Simulation summary

Within DFT-PBEsol, H_O (site 1 of 4) in monoclinic LaYNb2O8 (C2, #5) (6.25% H-doped) is found to have a lattice parameter a of 7.074 Å, a length of lattice vector b of 11.15 Å, a c-axis lattice parameter of 5.074 Å, an avg. dopant–NN distance of 1.899 Å and a relative variation of the volume per atom of -0.386 %.
Within DFT-PBE, As_Sb (next to 3 Al and 1 In) in rhombohedral ordered In0.5Al0.5Sb (R3m, #160) (1 in every 14 substituted) is found to have a lattice parameter a of 4.517 Å, a c-axis lattice parameter of 22.15 Å, an average of the 4 shortest interatomic distances from the doping site of 2.615 Å and a relative variation of the volume per atom of -1.630 %.
Ni substituting for Co in Co2Pd (Immm) (10% Ni) was studied in DFT-PBEsol, where its lattice parameter a equals 2.598 Å, its length of lattice vector b equals 3.482 Å, its c-axis lattice parameter equals 7.942 Å, its average of the 12 shortest interatomic distances from the doping site equals 2.567 Å and its relative variation of the volume per atom equals -0.038 %.
hexagonal MoVSe4 (P-6m2, #187) was studied in PBE+D3(BJ), where its lattice parameter a equals 3.285 Å and its c-axis lattice parameter equals 12.50 Å.
monoclinic Ga2AlN2P (Cm, #8) was studied in DFT-PBE, where its lattice parameter a equals 12.79 Å, its length of lattice vector b equals 3.400 Å and its c-axis lattice parameter equals 8.143 Å.
Within DFT-PBEsol, Ge substituting for Al (4-fold site) in a sheet of CuAl2S4 (1 in 8) is found to have a lattice parameter a of 3.528 Å, a vertical distance between the top and bottom atoms of 9.592 Å, an average of the 4 shortest interatomic distances from the doping site of 2.486 Å and a change in the in-plane area per atom of -1.173 %.
Within DFT-PBE, beta-AlCo is found to have a lattice parameter a of 2.852 Å, a mass per unit volume of 6.151 g/cm³, a mean nearest-neighbour distance of 2.470 Å and a mean separation ⟨d⟩ between cobalt and its 8 closest neighbors of 2.470 Å. Measurements on it find a = 2.854 Å (β) and a density of 6.14 g/cm³ (B2, from lattice parameters).
Within rev-vdW-DF2, As_Te in trigonal PtMoSe3Te (P3m1, #156) (1 in every 4 substituted) is found to have a lattice parameter a of 3.474 Å, a c-axis lattice parameter of 12.40 Å, an average of the 3 shortest interatomic distances from the doping site of 2.577 Å and a relative variation of the volume per atom of -3.345 %.